DFT results

N₂H₄(ads) → 2 NH₂(ads) on Mo(110) with 10.7 preadsorbed F atoms per nm², slab area 1.12 × 10⁻¹⁴ cm² per cell / harmonic transition-state theory on r²SCAN+rVV10//rev-vdW-DF2 (remark: the same calculation in rev-vdW-DF2 missed its lab check on clean surfaces' barriers; the layer has a lower arrangement that the search missed; any barrier to entering the layer is left out) / log10 of the reaction probability per collision from the gas (300 °C, if the layer doesn't block it) 0.0
reaction Ru(EtCp)2* → Ru(EtCp)* + (EtCp)* on Ru(0001) precovered with 5.0 O per nm², slab area 1.59 × 10⁻¹⁴ cm² per cell / harmonic transition-state theory on rev-vdW-DF2 (remark: this method missed its lab check on clean surfaces' barriers; a lower path, on which other bonds change too, may exist; the path may rise further; any barrier to entering the layer is left out; only an estimate, as no saddle converged; may be too fast, as any rise to the separated fragments isn't counted) / log10 of the reaction probability per collision from the gas (300 °C, if the layer doesn't block it) -6.7